| Formula | Symmetry | Functional | Remark | YCl–LaCl mixing energy (R-3m endmembers as reference) [meV per atom] |
|---|---|---|---|---|
| LaY5Cl6 | Cm | r2SCAN+D3(BJ) | doubtful: the reference from which the result counts may be unsound | -4.203 |